Computed values

At the DFT (r2SCAN) level, an O atom (bonded to 2 In and 2 Zn; 2.65 Å from the defect) at interstitial H (charge -1; as H on metal; nearest metals In at 1.8 Å, Zn at 2.0 Å, Zn at 2.4 Å, Zn at 2.5 Å and In at 3.2 Å) in low-density a-InGaZnO₄ (ρ = 5.24 g/cm³) (remark: such values missed their lab check; a learned potential made the glass; usually not the lowest form at this charge) shows an electric quadrupole coupling constant C_Q of the O-17 nucleus of -1.98 MHz and an electric field gradient asymmetry parameter of 0.85.